First-principles data

| formula | symmetry | case | functional | result | experiment |
|---|---|---|---|---|---|
| Cs2PaTaO6 | Fm-3m, cubic | - | r²SCAN | E_f -2.98 eV per atom | - |
| CaMgPt2 | P4/mmm, tetragonal | - | r²SCAN | E_f -0.81 eV per atom | - |
| ThOS | P4/nmm | - | r²SCAN | optical dielectric constant 6.71 | - |
| Zr2S | Pnnm, orthorhombic | - | r2SCAN+rVV10 | atomic volume 18.5 A^3/atom | - |
| W2Te3O15 | R-3c, rhombohedral | - | a learned potential, Reuss's bound at 300 K, on a structure that the potential relaxed and DFT didn't | MLIP-predicted bulk modulus (Reuss average) at room temperature 81.1 GPa | - |
| Li2VO3 | C2/m, monoclinic | - | r²SCAN | max. atomic moment 0.75 Bohr magnetons; volume magnetization μ_0M 0.00 T; energy of the lowest non-ferromagnetic order relative to the ferromagnetic state -17 meV per magnetic atom | - |
| Ba3Br5F | Amm2, orthorhombic | - | r2SCAN+rVV10 | maximum thickness-extensional electromechanical coupling k_t² 8.2 %; largest d_33 over all crystal orientations 21.9 pC/N; highest longitudinal piezoelectric stress constant 0.68 C m⁻²; piezoelectric voltage coefficient g_33 along the direction of its maximum 185.8 mV m/N; hydrostatic charge constant (d_h) 7.0 pC/N; maximum shear-mode piezoelectric charge coefficient 47.2 pC/N | - |
| Pa2Os3Al9 | Cmcm, orthorhombic | - | r²SCAN | α_V/3 at room temperature (r2SCAN, full QHA) 8.1 ppm/°C; fraction of the positive contribution to thermal expansion canceled by modes with negative Grüneisen parameters at room temperature (r2SCAN) 0.0 % | - |
| LuOs2Si2 | I4/mmm, tetragonal | - | PBEsol | E_f -0.69 eV per atom | - |
| KNaB10C2 | I4/m, tetragonal | - | GW (G0W0 from r2SCAN) | calculated band gap 2.37 eV | - |
| Cd2SiO4 | I-42m | carriers: electrons | PBEsol, with HSE06's band energies | electron density-of-states effective mass (HSE06) 0.37 mₑ | - |
| LiScPd2 | Fm-3m, cubic | - | r²SCAN | calculated density 6.99 g/cm³; cohesive energy of the solid 4.17 eV per atom; density of states at the Fermi level 0.446 per eV per atom | - |
| Ba2OF2 | P-3m1 | - | r²SCAN | E_f -3.57 eV per atom | - |
| Hf(SO4)2·4H2O | Fddd, orthorhombic | - | r2SCAN+rVV10 | calculated density 3.63 g/cm³; energy relative to competing phases -29 meV per atom; cohesive energy of the solid 4.46 eV per atom | - |
| MgZn(OH)4 | P-3m1, trigonal | - | rev-vdW-DF2 | net magnetization 0.00 Bohr magnetons per atom | - |
| TlVO3 | R-3, rhombohedral | - | HSE06+D3 | calculated lowest direct bandgap 2.83 eV; calculated density 6.49 g/cm³ | TlVO3 (Pbcm): density 6.09 g/cm³ (290 K) |
| Li5Nb5W3O24 | R3, rhombohedral | - | HSE06 | calculated band gap 4.52 eV | - |
| Li2PdH4 | Cmce, orthorhombic | - | r²SCAN | pressure derivative of the average refractive index (dn/dP) 188.99 10⁻³ per GPa; largest stress-optical coefficient 339.92 per TPa; maximum M_2 (longitudinal acoustic mode) 1367.92 10⁻¹⁵ s³/kg; highest value of the Brillouin figure n⁷p²/(ρv) 56292.4 10⁻⁹ m² s/kg | - |
| LaCo4B4 | P4_2/n, tetragonal | - | r²SCAN | calculated density 7.23 g/cm³; energy relative to competing phases 15 meV per atom; cohesive energy of the solid 5.65 eV per atom; density of states at the Fermi level 0.22 per eV per atom | - |
| CsBrF4 | Immm, orthorhombic | - | r2SCAN+rVV10 | atomic volume 18.8 A^3/atom | - |
| KAlF4 | P-62m, hexagonal | - | LDA | E_f -3.58 eV per atom | - |
| ThRhPd2 | P4/mmm, tetragonal | - | phonons alone in r2SCAN, at 300 K | electronic mean free path ℓ at room temperature calculated with r²SCAN 15.1 nm | - |
| Na2ThTi3O9 | Pnma, orthorhombic | - | r²SCAN | optical dielectric constant 5.50; minimum optical vibrational frequency 56 cm⁻¹; highest phonon frequency at Γ with the non-analytical term correction 897 cm⁻¹; largest principal refractive index 2.37; largest principal component of the Born dynamical charge on titanium 7.70 e | - |
| LuPtP | P-6m2, hexagonal | - | r2SCAN, for the best-conducting or the mean polarisation | lowest plasmon resonance energy (max-conductivity or avg. polarization) 16.68 eV | - |
| Hf2Cl7 | C2 | - | r2SCAN+rVV10 | total (electronic + ionic) dielectric constant 6.4 | - |
| Ba2CeZrO6 | C2/m, monoclinic | - | r²SCAN | calculated band gap 2.60 eV | - |
| PrPd4Ag5 | P4/mmm, tetragonal | - | phonons alone in r2SCAN, at 300 K | electronic mean free path ℓ at room temperature calculated with r²SCAN 25.6 nm | - |
| SiOF2 | P2_12_12_1, orthorhombic | - | r2SCAN+rVV10 | E_f -3.29 eV per atom | - |
| Rb2CuVS4 | Fddd, orthorhombic | - | r2SCAN+rVV10 | total (electronic + ionic) dielectric constant 7.0 | - |
| AlSi3As | Cc, monoclinic | - | r2SCAN+rVV10 | atomic volume 21.5 A^3/atom | - |
| NaCaTi2SiO6(PO4) | C2, monoclinic | - | r²SCAN | calculated density 3.43 g/cm³; energy relative to competing phases 5 meV per atom; cohesive energy of the solid 6.13 eV per atom | - |
| CaMg2Pd | Cmcm | - | r2SCAN, for the best-conducting or the mean polarisation | lowest plasmon resonance energy (max-conductivity or avg. polarization) 9.11 eV | - |